Simulation summary

Calculations on Si dangling bond back-bonded to two N and one O near the Si<sub>4</sub>O<sub>5</sub>N<sub>2</sub>/Si(001) interface (4.1 Å from interface 1 on the amorphous Si<sub>4</sub>O<sub>5</sub>N<sub>2</sub> side) with HISS (remark: one site in one model; the same calculation in HSE06 missed its lab check) yield a trap energy E<sub>T</sub> − E<sub>V</sub> for the +1/0 transition, referenced to the Si valence band of 0.05 eV.
With PBEsol (partly with r2SCAN force constants) + T-matrix and Boltzmann transport, we obtain for an arsenic substitutional on gallium (AsGa) in α-Ga<sub>2</sub>O<sub>3</sub> (direction-averaged, defect charge +2, carrier-phonon scattering not included) (remark: the same calculation in r2SCAN missed its lab check on dopants that give free carriers; the defect's scattering is probably a little low) a κ<sub>ph</sub> (T = 300 K, n<sub>def</sub> = 1 × 10¹⁷ cm⁻³) of 15.3 W/mK, a κ<sub>L</sub> at 300 K with 1 × 10¹⁸ defects/cm³ of 15.2 W/mK, a phonon contribution to the thermal conductivity at 300 K with 1 × 10¹⁹ defects per cm³ of 15.2 W/mK, a lattice thermal conductivity κ<sub>L</sub> (300 K, 1e20 defects/cm³) of 14.4 W/mK and a lattice thermal conductivity at 300 K for a defect concentration of 1 × 10²¹ cm⁻³ of 10.9 W/mK.
Calculations on interstitial O in amorphous In-Ga oxide (In:Ga = 2:1) (at a site where it rests at charge 0 as a peroxide ion, with O bonded to Ga at 1.98 Å, In at 2.26 Å, and O bonded to In at 2.22 Å, In at 2.24 Å) with HISS (remark: a learned potential made the glass; not checked against measurements, and a related check on crystals missed; one site in one model) yield a (0/2-) level's depth below the conduction band minimum of 1.23 eV and a (0/2-) level relative to the valence band maximum of 2.14 eV.
With transition-state theory on ωB97M-V//r2SCAN+rVV10, we obtain for the reaction OH* + triazole → C2H2N3* + H2O (triazole = 1,2,4-triazole) on amorphous HfO<sub>2</sub> surface with an OH density of 6.7 nm⁻² (supercell area 1.19 nm², p<sub>gas</sub> = 10 Pa) (remark: r2SCAN+rVV10 missed its lab check on sticking probabilities; a lower path may exist; one patch of a glass that a learned potential made) an E<sub>a</sub>(from adsorbed state, 250 °C) in the Arrhenius rate law of 0.74 eV, a lg(k/s⁻¹) for the reaction starting from the adsorbed state, 250 °C of 5.6, a decadic logarithm of the reverse reaction rate constant, k in s⁻¹, at 250 °C of 12.7 and a log10 of the reactive uptake coefficient at 250 °C of -0.1.
Calculations on Ti at the coincidence interface of Ru(0001) with Ti-terminated TiN(111) (lowest-energy site, one solute atom per 1.01 nm², 16:13 surface unit cell match, twist angle 13.9°, TiN strain 0.3% and 0.3%) with r²SCAN (remark: an idealized interface, with no sites tried inside the TiN) yield a d<sub>min</sub>(Ti-Ru) at the Ti solute of 2.57 angstrom, a Ti solute charge from Bader analysis of 1.46 e, a Hirshfeld magnetic moment of the Ti solute of 0.00 μB and a Voronoi volume of the Ti solute of 13.8 Å3.
Calculations on Sr-doped polar orthorhombic ZrO<sub>2</sub> (Pca2₁) with Sr on 6.25% of cation sites and charge-compensating vacancies on 3.12% of O sites ((001) film, -2% epitaxial strain, one Zr<sub>30</sub>Sr<sub>2</sub>O<sub>62</sub> SQS supercell) with GGA-PBEsol (remark: not checked against measurements) yield an average clamped static dielectric constant of 25.3, an ε<sub>⊥</sub> (static, normal to the film plane, fixed strain) of 29.2, a ⟨ε<sub>∞</sub>⟩ of 5.38, a static dielectric constant along the long a axis at fixed strain of 21.7, a strain-clamped static dielectric constant ε<sub>bb</sub> of 24.9 and a static relative permittivity ε<sub>r</sub> along the polar c-axis at constant strain of 29.2.
With binary-encounter-Bethe (BEB) theory on Hartree-Fock orbitals with an ωB97M-V threshold, we obtain for gaseous In(SiH3) (name: (silyl)indium) (remark: not checked against measurements) a total electron-impact ionization cross section at 50 eV of 9.57 Å², a total electron-impact ionization cross section at 70 eV of 9.49 Å², a total electron-impact ionization cross section at 100 eV of 8.79 Å², a total electron-impact ionization cross section at 200 eV of 6.66 Å², a total electron-impact ionization cross section at 500 eV of 3.87 Å² and a total electron-impact ionization cross section at 1000 eV of 2.36 Å².
Calculations on the gas-phase dissociative ionization e⁻ + AlCl2(NEt2) → AlCl2 + NEt2⁺ (rearranged) + 2 e⁻ with r2SCAN-D4//ωB97X-D3(BJ) (remark: not checked against measurements) yield a 0 K thermochemical threshold energy of 8.90 eV.
Calculations on tetragonal Pt<sub>5</sub>InAs (P4/mmm) (r2SCAN-relaxed structure) with r2SCAN + Boltzmann transport with a constant relaxation time (remark: this method missed its lab check on Hall coefficients for a constant mean free path; a component's sign depends on the scattering that is assumed) yield a low-field ordinary Hall constant at 295 K for a field applied along the a direction (positive if hole-like) of 13.0 ×10⁻¹⁰ m³/C, a weak-field ordinary Hall constant at 295 K for a c-axis field (positive if hole-like) of 5.06 ×10⁻¹⁰ m³/C and a direction-averaged initial slope dρ_H/dB of the ordinary Hall resistivity at 295 K (negative if electron-like) of 10.4 ×10⁻¹⁰ m³/C.
Calculations on COS bound to hydroxylated monoclinic ZrO<sub>2</sub>(-111), areal density of bridging OH 4.5/nm² (intact molecule, surface coverage 0.75 nm^-2) with rev-vdW-DF2//r2SCAN+rVV10 (remark: not checked against measurements; a bond of the surface opens) yield a ΔE<sub>ads</sub> (negative means binding) of -0.89 eV.
With B2GP-PLYP-D3(BJ)//ωB97X-D3(BJ), we obtain for neutral pyridine loss from gaseous TiF<sub>4</sub>(py) upon electron attachment to give TiF<sub>4</sub>⁻ (py: pyridine) (remark: not checked against measurements) a 0 K thermochemical threshold energy of -0.73 eV.
Calculations on the reaction Zr(NMe2)4 → Zr(NMe2)3* + NMe2* (with further changes of bonds; Zr(NMe2)4 = tetrakis(dimethylamido)zirconium) on native copper oxide modeled as Cu<sub>2</sub>O(100) with 5.6 bridging OH nm⁻² (1.43 nm² surface unit cell) with HSE06-D3(BJ)//r2SCAN+rVV10 (remark: r2SCAN+rVV10 missed its lab check on barriers; crowded by its periodic images; includes a rearrangement of the surface; the saddle may be that of another motion) yield a reaction barrier from the adsorbed state of 0.62 eV.